Simulation summary

Within r2SCAN+rVV10, NbPF (space group P-6m2) is found to have an electronic DOS in a window of about ±0.2 eV centered on the Fermi energy of 0.410 states/eV per atom.

LaYHf2O7 (space group Imma) (+1% biaxial strain in the (100) plane, other dimensions held) was studied in SevenNet-l3i5 (machine-learned potential), where its strain energy per atom equals 3.321 meV atom⁻¹ and its average in-plane normal stress (+ tensile, − compressive) equals 3.793 GPa.

Within PET-MAD-S 1.6 (machine-learned potential), Mg2Cd2SeTe3 (space group R3m) is found to have an elastic stiffness c44 of 11.38 GPa, a Poisson's ratio (Hill) of 0.347, a polycrystalline P-wave velocity of 3.464 km/s, a polycrystalline shear wave velocity of 1.677 km/s and a Debye temperature derived from elastic moduli of 175.5 K.

NbIr6Ge6 (space group P6/mmm) was studied in r2SCAN (remark: doubtful: it includes the strain energy of another functional's geometry), where its enthalpy of formation equals -0.10 eV atom⁻¹.

Ag3Cu3Bi2 (space group Pmm2) (on the lattice of Ag3Cu3Sn2) was studied in AM05, where its computed band gap Eg equals 0.00 eV.

Within LDA (VWN), Co3NiCu3Hg (space group P-6m2) is found to have an electronic DOS in a window of about ±0.2 eV centered on the Fermi energy of 0.918 states/eV per atom, a spin polarization ratio near the Fermi energy of -58.27 % and a highest spin moment of any atom of 1.493 Bohr magnetons.

Within PBEsol, L10 NiFe (space group P4/mmm) (-0.8% uniaxial strain along [001]) (remark: without LO-TO splitting) is found to have a top zone-centre optical mode of 304 cm-1.

Within PBEsol, SnMgSeTe (space group R3m) is found to have a mass density of 5.555 g cm⁻³, an average nearest-neighbor distance of 2.891 angstrom, an a-axis length of 4.190 angstrom, a lattice parameter c of 20.62 angstrom and an average of the 6 shortest interatomic distances from the Mg site of 2.882 angstrom.